According to HSE06 hybrid DFT, Cd1 Cu2 S4 Si1 (I-42m) has a theoretical lowest direct bandgap of 2.36 eV. Measurements on Cd1 Cu2 S4 Si1 (orthorhombic, Pmn21) find a band gap of 2.45 eV.